Calculated properties

## PbSe2 [I4/mcm]
RPA@r2SCAN results
formation energy from the elements: -0.41 eV/atom

## RuCu₄Al₅ [P4/mmm]
r²SCAN results
ρ: 6.248 g/cc
mean nearest-neighbour distance: 2.551 Å
cell length a: 3.025 Å
c: 14.24 Å
mean distance d_avg of the 14 nearest atoms from the Cu site: 2.742 Å

## Ti₂Co [I4/mmm]
HSE06 results
minimum optical phonon frequency ω_min at the Γ point (imaginary modes negative): 229.2 1/cm

## Mg₃BeN₂O [P4/mmm]
rSCAN results
formation energy from the elements: -1.57 eV/atom

## PdCu₂ [I4/mmm]
r²SCAN results
room-temperature resistivity: 2.1 uOhm cm

## Ti₃Rh [Cmcm]
r²SCAN results
cell volume per atom: 15.6 Å^3/atom

## NbRh [P4/mmm], +3.6% shear strain between [100] and [001]
vdW-DF-cx results
remark: without LO-TO splitting
highest phonon wavenumber at q = 0 (without LO–TO splitting): 224 1/cm

## Cs₂MgCdAs₂ [P4̄m2]
PBEsol on HSE06 bands + spin-orbit coupling results
directionally averaged electron mobility at 300 K: 263.8 cm²/(V s)
electron mobility in the ab plane at 300 K: 318.7 cm²/(V s)
electron mobility along the c axis at 300 K: 154.0 cm²/(V s)
direction-averaged hole drift mobility at 300 K: 38.64 cm²/(V s)
hole mobility within the (001) plane at 300 K: 54.21 cm²/(V s)
c-axis μp at 300 K: 7.497 cm²/(V s)

## ZrFe₂Ga [Fm3̄m], using the TiFe₂Ga cell parameters
MACE-MPA-0 (machine-learned potential) results
remark: without LO-TO splitting
highest phonon wavenumber at q = 0 (without LO–TO splitting): 272 1/cm

## ScCo2Sn [Fm-3m], at 15 GPa
HSE06 results
remark: doubtful; without LO-TO splitting
highest phonon wavenumber at q = 0 (without LO–TO splitting): 297 1/cm

## chalcopyrite copper gallium selenide
GGA-PBEsol results
formation energy from the elements: -0.46 eV/atom
experiment: formation enthalpy = -316.6 kJ/mol, or -0.8203 eV/atom

## Ba₂MgBi₂ [Cmc2₁]
vdW-DF-cx results
remark: doubtful: it includes the strain energy of another functional's geometry
formation energy from the elements: -0.93 eV/atom